DFT results

With r²SCAN, we obtain for a neutral vacant Al site in HfPd6Al (space group P4/mmm) (supercell size: 32 atoms) a density of states within about 0.4 eV of the Fermi energy of 0.601 states/eV per atom.
With GGA-PBEsol, we obtain for La2Y2Sb3Bi (space group I4/mmm) (remark: doubtful: the average over energy may be far from the value at the Fermi level itself, and can even change the other way) a density of states within about 0.4 eV of the Fermi energy of 0.193 states/eV per atom.
With r2SCAN-L, we obtain for Ta2CN (space group P-6m2) a density of states within about 0.4 eV of the Fermi energy of 0.516 states/eV per atom.
With HSE06+D3(BJ), we obtain for TiTe3 (space group P21/m) a density of states within about 0.4 eV of the Fermi energy of 0.255 states/eV per atom.
With GGA-PBEsol, we obtain for Zr substituting for Ti (13-fold site) in Ti4MnAu3 (space group P4/mmm) (12.5% Zr) a density of states within about 0.4 eV of the Fermi energy of 0.983 states/eV per atom, an electron spin polarization in an energy window around EF of 0.83 % and a max. atomic spin moment ms of 0.462 μ_B.
With optB88-vdW, we obtain for B1 ScSe a density of states within about 0.4 eV of the Fermi energy of 0.673 states/eV per atom.
With MS-PBEl, we obtain for CuInTe2 (space group R3m) a density of states within about 0.4 eV of the Fermi energy of 0.146 states/eV per atom.
With GGA-PBEsol, we obtain for the (001) surface of Y2Pt (space group Pnma) (4.4 Å film) a density of states within about 0.4 eV of the Fermi energy of 0.830 states/eV per atom.
Calculations on As incorporated on the Al sublattice in B2 CoAl (space group Pm-3m) (1-in-16 replacement) with GGA-PBEsol yield a density of states within about 0.4 eV of the Fermi energy of 0.573 states/eV per atom, an electron spin polarization in an energy window around EF of 9.10 % and a max. atomic spin moment ms of 0.133 μ_B.
Calculations on Se incorporated on the P sublattice in HfTiAsP (space group P63mc) (1-in-8 replacement) with r2SCAN+rVV10 yield a density of states within about 0.4 eV of the Fermi energy of 0.350 states/eV per atom.
Calculations on CaNbSn (space group I4/mmm) with r²SCAN yield a density of states within about 0.4 eV of the Fermi energy of 0.602 states/eV per atom.
With LDA, we obtain for a neutral vacant Ba site in Ba2Au3Sn4As (space group P-4m2) (supercell size: 30 atoms) a density of states within about 0.4 eV of the Fermi energy of 0.452 states/eV per atom.
Calculations on a neutral Co vacancy in HfCoPtIn (space group R3m) (32-atom cell) with GGA-PBEsol yield a density of states within about 0.4 eV of the Fermi energy of 0.490 states/eV per atom, an electron spin polarization in an energy window around EF of 4.93 %, a total spin magnetic moment of the cell of 0.981 μ_B and a max. atomic spin moment ms of 1.257 μ_B.
With GGA-PBEsol, we obtain for Mo incorporated on the Ta sublattice in TaRuPt2 (space group P4/mmm) (1-in-8 replacement) a density of states within about 0.4 eV of the Fermi energy of 0.576 states/eV per atom.
With r2SCAN+rVV10, we obtain for Fe incorporated on the Ni sublattice in NiIn2Te4 (space group I-4) (1-in-5 replacement) a density of states within about 0.4 eV of the Fermi energy of 0.265 states/eV per atom, an electron spin polarization in an energy window around EF of -45.36 %, a total spin magnetic moment of the cell of 11.9 μ_B and a max. atomic spin moment ms of 3.451 μ_B.
With GGA-PBEsol, we obtain for La2Zn3AlGe4 (space group P-4m2) (remark: doubtful) a density of states within about 0.4 eV of the Fermi energy of 0.369 states/eV per atom.
Calculations on neutral Al on the Pd site in Mg3Pd4Al (space group I4/mmm) (supercell size: 32 atoms) with r2SCAN+rVV10 yield a density of states within about 0.4 eV of the Fermi energy of 0.338 states/eV per atom.
With LDA, we obtain for Mg incorporated on the Cu sublattice in θ-Al2Cu (with 25% magnesium) a density of states within about 0.4 eV of the Fermi energy of 0.309 states/eV per atom.
Calculations on a neutral vacant N site (site 3 of 3) in Nb4VC2N3 (space group Amm2) (supercell size: 50 atoms) with HSE yield a density of states within about 0.4 eV of the Fermi energy of 0.385 states/eV per atom.
Calculations on Fe8Co2Ni5Pt (space group Fmm2) (pair in the close arrangement) with GGA-PBEsol yield a density of states within about 0.4 eV of the Fermi energy of 1.030 states/eV per atom, an electron spin polarization in an energy window around EF of -23.18 %, a total spin magnetic moment of the cell of 54.14 μ_B, a max. atomic spin moment ms of 2.631 μ_B and a defect pairing energy (negative when pairing is favourable) of 0.060 eV.
Calculations on Ba incorporated on the Ta sublattice (site 2 of 2) in 6R-TaSe2 (1-in-8 replacement) with rVV10 yield a density of states within about 0.4 eV of the Fermi energy of 0.541 states/eV per atom.
With GGA-PBEsol, we obtain for a neutral vacant Ti site in Ba3ScTi2O9 (space group P-3m1) (supercell size: 30 atoms) a density of states within about 0.4 eV of the Fermi energy of 0.272 states/eV per atom, an electron spin polarization in an energy window around EF of -42.35 %, a total spin magnetic moment of the cell of 5.976 μ_B and a max. atomic spin moment ms of 0.899 μ_B.
Calculations on Ag incorporated on the Rh sublattice in W2RhCo (space group I4/mmm) (1-in-8 replacement) with AM05 yield a density of states within about 0.4 eV of the Fermi energy of 0.673 states/eV per atom.
Calculations on a neutral Si interstitial in ZrNi5Si (space group P4/mmm) (28-atom cell) with WC yield a density of states within about 0.4 eV of the Fermi energy of 0.458 states/eV per atom.